Task: estimate the r2SCAN+rVV10 result for bare m-HfO2(001) with adsorbed CHF3 (intact molecule, surface coverage 0.95 nm^-2) (remark: the surface is metastable, as it has a lower form; a bond of the surface opens).
Answer: surface deformation energy 0.21 eV, E(adsorbate in adsorbed geometry) − E(relaxed free adsorbate) 0.08 eV, interaction energy between the distorted adsorbate and distorted surface -1.03 eV, E_c^nl contribution to E_ads -0.27 eV, ΔZPE_ads 0.03 eV and highest harmonic ν̃ of the adsorbate 3169 cm^-1

Task: estimate the r2SCAN+rVV10 result for MgCp2 adsorbed on GaN(0001), with OH on three in four of the top Ga atoms and H2O on the rest (intact molecule, surface coverage 0.95 nm^-2) (remark: partly dissociated, with a bond stretched by over 18%; the gap nearly closes, so it's sensitive to the cell and method; the slab has an unscreened polarization field; the surface is metastable, as it has a lower form; a bond of the surface opens).
Answer: surface deformation energy 1.49 eV, E(adsorbate in adsorbed geometry) − E(relaxed free adsorbate) 3.22 eV, interaction energy between the distorted adsorbate and distorted surface -5.68 eV and E_c^nl contribution to E_ads -0.58 eV